Crystal & Symmetry & Method & Result \\
\hline
orthorhombic VCrZnO$_4$ & Imma, no. 74 & r2SCAN+U & electron density-of-states effective mass 2.6 m_0; effective density of states in the conduction band at 300 K 1.1e+20 cm⁻³; energy distance to the next-lowest conduction band with the same spin orientation 0.24 eV; energy distance to the bottom of the conduction band of opposite spin 0.85 eV; m$_h$* 2.9 m_0; effective hole mass for density of states calculations 2.4 m_0 \\
triclinic InMnK$_2$Cl$_6$ & P$\bar{1}$, no. 2 & r2SCAN+U+rVV10 & hole effective mass m$_h$* at 12° from the b* axis 1.6 m_0; hole eff. mass (6° from a) 6.7 m_0 \\
rhombohedral NdKTe$_2$ & R$\bar{3}$m, no. 166 & r2SCAN+rVV10 & EFG tensor eigenvalue V$_{zz}$ for K -0.67 ×10²¹ V/m²; K quadrupolar asymmetry parameter η$_Q$ 0.00; K quadrupolar coupling constant C$_Q$ (absolute value) 0.981 MHz; highest NQR transition frequency for K 0.490 MHz; EFG tensor eigenvalue V$_{zz}$ for Te -0.068 ×10²¹ V/m²; Te quadrupolar asymmetry parameter η$_Q$ 0.00 \\
monoclinic C$_7$H$_7$MnN$_7$O & Cc, no. 9 & r2SCAN+rVV10 & shear modulus G 7.3 GPa; elastic modulus 19.2 GPa; Poisson's ratio σ 0.32; crystallographic density D$_x$ 1.80 g cm⁻³; bulk modulus −V(∂P/∂V) 16.4 GPa; universal elastic anisotropy index 1.4 \\